Simulation summary

We ran LAK on r²SCAN geometries on an O atom (bonded to 1 In, 1 Ga and 1 Zn at 1.87 to 2.10 Å) in In-Ga-Zn oxide (amorphous, 3:1:1 metal atomic ratio) (defect-free, melt-quenched sample 4) (remark: such values missed their lab check; a learned potential made the glass) and found that its ¹⁷O quadrupolar coupling constant C_Q is 3.94 MHz. When an O atom (bonded to 1 In and 2 Ga; 1.86 Å from the defect) at interstitial H (charge +1; as a hydroxyl; nearest metals Ga at 2.4 Å, Ga at 2.6 Å, In at 2.7 Å, In at 2.8 Å and In at 2.8 Å) in amorphous InGaZnO4 is calculated with r2SCAN (remark: such values missed their lab check; a learned potential made the glass), the ¹⁷O quadrupolar coupling constant C_Q is 4.92 MHz and the EFG tensor asymmetry is 0.59. When an O atom (bonded to 2 In, 1 Ga and 1 Zn; 2.85 Å from the defect) at interstitial H (charge -1; as H on metal; nearest metals Ga at 1.8 Å, In at 2.0 Å, In at 2.7 Å, In at 3.0 Å and Ga at 3.0 Å) in In-Ga-Zn oxide (amorphous, 2:2:1 metal atomic ratio) is calculated with r2SCAN (remark: such values missed their lab check; a learned potential made the glass; usually not the lowest form at this charge), the ¹⁷O quadrupolar coupling constant C_Q is 4.04 MHz and the EFG tensor asymmetry is 0.29. When an O atom (bonded to 3 In and 1 Ga; 2.78 Å from the defect) at an O vacancy holding one H (charge +1; as H on metal; the missing O was bonded to 3 In and 1 Zn; nearest metals In at 2.1 Å, In at 2.3 Å, Zn at 2.3 Å, In at 2.4 Å and Zn at 3.2 Å) in In-Ga-Zn oxide (amorphous, 4:2:3 metal atomic ratio) is calculated with r2SCAN (remark: such values missed their lab check; a learned potential made the glass), the ¹⁷O quadrupolar coupling constant C_Q is 2.04 MHz and the EFG tensor asymmetry is 0.87.